Simulation summary

formula & symmetry & case & method & calculated band gap E_g [eV] & experiment \\
\hline
CsGdCdSe3 & Cmcm & on the r2SCAN+rVV10 structure & HSE06 hybrid DFT & 3.12 & band gap 2.54 eV (single crystal, (001) face) \\